## trigonal BaVRuO6(11-20) surface (space group P312, #149), 7.7 Å thick film
r2SCAN+D3(BJ)-ATM results
remark: not the ground state
largest on-site spin moment: 1.219 Bohr magnetons

## orthorhombic perovskite LaMnO3
r2SCAN+rVV10 results
largest on-site spin moment: 3.543 Bohr magnetons
observed: ordered moment 3.9 μB (perovskite, for Mn)

## UTi2O6 (space group C2/m), (010) surface, 5.6 Å film
PBEsol results
largest on-site spin moment: 1.556 Bohr magnetons

## trigonal CrSeBr (space group P3m1, #156), 2D sheet, 2 ML
rVV10 results
largest on-site spin moment: 3.020 Bohr magnetons
magnetocrystalline anisotropy energy (positive for an easy axis): -0.015 meV per atom
MAE per unit area of the film (positive for easy axis): -0.121 mJ/m²
orbital moment of the most magnetic element: 0.003 Bohr magnetons

## PbFCl-type CeOCl
PBEsol+U results
largest on-site spin moment: 0.986 Bohr magnetons

## ZnMoF6, sheet
r2SCAN+rVV10 results
largest on-site spin moment: 1.259 Bohr magnetons

## akimotoite (MgSiO3), ruthenium substitutional on silicon, substitution level 1/14
r2SCAN results
remark: doubtful
largest on-site spin moment: 1.287 Bohr magnetons

## CdZn2S3 (space group Cm), In substituting for Cd (site 2 of 2), 1 in 6
TASK results
largest on-site spin moment: 0.232 Bohr magnetons

## orthorhombic VS2 (space group Cmce, #64), 2D sheet, 4 ML
mBEEF results
largest on-site spin moment: 1.124 Bohr magnetons

## hexagonal AmCl3 (space group P63/m, #176)
LDA+U results
largest on-site spin moment: 5.766 Bohr magnetons

## HfTiBr6 (space group P-31m)
rVV10 results
remark: doubtful
largest on-site spin moment: 0.326 Bohr magnetons

## monoclinic Cs6Fe2O5 (space group Cm, #8)
PBEsol results
largest on-site spin moment: 2.941 Bohr magnetons

## BaMnZnF6 (space group P312)
TASK results
largest on-site spin moment: 4.698 Bohr magnetons

## Ni2PtF8 (space group C2/m), (001) surface, 8.3 Å film
HISS results
remark: not the ground state
largest on-site spin moment: 1.804 Bohr magnetons

## KGdTe2 (space group R-3m), (11-20) surface, 8.9 Å film
HSE06 results
largest on-site spin moment: 7.087 Bohr magnetons

## monoclinic ScCr2Te4 (space group C2/m, #12)
HSE06 results
largest on-site spin moment: 3.590 Bohr magnetons

## monoclinic Sc2V2O7 (space group C2/m, #12)
r2SCAN+SOC results
largest on-site spin moment: 1.020 Bohr magnetons
largest magnitude of the atomic orbital moment μ_L: 0.018 Bohr magnetons

## trigonal TiMn2S6 (space group P-3m1, #164)
r2SCAN results
largest on-site spin moment: 3.135 Bohr magnetons

## WVS3Se (space group P3m1), neutral V vacancy (next to 3 S and 3 Se), 36-atom cell
vdW-DF results
largest on-site spin moment: 0.846 Bohr magnetons

## Cs2MoCl4Br2 (space group I4/mmm)
vdW-DF-cx results
largest on-site spin moment: 1.598 Bohr magnetons

## cubic K2CoF6 (space group Fm-3m, #225)
r2SCAN results
largest on-site spin moment: 3.467 Bohr magnetons

## orthorhombic BaSrFeO4 (space group Cmcm, #63), neutral hydrogen interstitial, supercell of 28 atoms
r2SCAN results
largest on-site spin moment: 3.710 Bohr magnetons

## cubic TiFeNiAl (space group F-43m, #216), neutral vacancy on the nickel sublattice, supercell of 32 atoms
r2SCAN+rVV10 results
remark: doubtful: the cell, or its vacuum, may be too small for this result
largest on-site spin moment: 1.392 Bohr magnetons

## Mo, (001) slab, thickness ≈ 8 Å, Fe substituted for the outermost Mo
HSE06 results
largest on-site spin moment: 3.155 Bohr magnetons

## monoclinic Zr2CoS4(010) surface (space group Cm, #8), 3.6 Å thick film
HSE06 results
largest on-site spin moment: 1.698 Bohr magnetons

## monoclinic ZrV2SnSe8 (space group C2, #5), 2D sheet, 2 ML
r2SCAN+D3(BJ) results
largest on-site spin moment: 1.357 Bohr magnetons

## cubic antiperovskite Ca3GeO (space group Pm-3m), Cl substituting for Ge, 1 in 8
CAM-B3LYP results
largest on-site spin moment: 0.055 Bohr magnetons

## trigonal CsFeGaF6 (space group P312, #149)
HSE06 results
largest on-site spin moment: 3.644 Bohr magnetons

## monoclinic Mg8Cd8S4AsTe11 (space group C2, #5)
r2SCAN results
largest on-site spin moment: 0.421 Bohr magnetons

## orthorhombic SrCrMn2F8(100) surface (space group Cmmm, #65), 7.0 Å thick film
r2SCAN+rVV10 results
remark: not the ground state
largest on-site spin moment: 4.350 Bohr magnetons

## cubic TiRhCoSn (space group F-43m, #216)
HSE06 results
remark: not the ground state
largest on-site spin moment: 1.822 Bohr magnetons

## orthorhombic CdVO3(100) surface (space group Pnma, #62), 21.4 Å thick film
HSE06 results
largest on-site spin moment: 0.784 Bohr magnetons